Task: estimate the DFT (r2SCAN) result for La3Mg2Ga [P-3m1] (on the lattice of La3In2Ga) (remark: without LO-TO splitting).
Answer: highest-frequency Γ mode without LO–TO splitting 208 cm^-1

Q: What does PET-OMAD-S (machine-learned potential) give for TaZn2Al [#123]?
A: The formation enthalpy is -0.19 eV/atom.

Q: What does PET-OMAD-S (machine-learned potential) give for alpha-Ga2O3?
A: The energy relative to the C2/m phase is 8.44 meV/atom.

Q: What does SCAN give for Mg2NH [#166]?
A: The cell volume per atom is 12.8 Å³ per atom.

Task: estimate the hybrid DFT (HSE06) result for CaCe2ZrO6 [R-3].
Answer: maximum spin magnetic moment on a single atom 0.973 Bohr magnetons

Task: estimate the DFT (r2SCAN) result for K2TeSOF4 [#8] (remark: doubtful: two programs disagree under PBEsol).
Answer: length of lattice vector a 12.54 Å

Task: estimate the DFT-LDA result for RbY2TlS4 [#187].
Answer: formation enthalpy -1.85 eV/atom

Q: What does hybrid DFT (HSE06) give for Sr4PtPd [C2/m]?
A: The formation enthalpy is -0.57 eV/atom.